Simulation summary

r2SCAN meta-GGA gives monoclinic Ta2O5 (space group C2/m, monoclinic) an elastic constant C11 of 365 GPa, an elastic constant C12 of 195 GPa, an elastic constant C13 of 127 GPa, an elastic constant C22 of 373 GPa, an elastic constant C23 of 93.7 GPa and an elastic constant C33 of 378 GPa. r2SCAN+rVV10 predicts that monoclinic VPS4 (space group C2/m, monoclinic) has a magnetic moment per atom of 0.00 μB per atom. r2SCAN meta-GGA gives orthorhombic Y6Ru5Ag (space group Immm, orthorhombic) a computed energy gap of 0.00 eV. r2SCAN meta-GGA gives monoclinic Ce5SmN6 (space group C2/m, monoclinic) a number of electrons in occupied 2p states per N atom of 3.9 and a mean energy of the filled nitrogen 2p states measured from the Fermi level of -2.87 eV.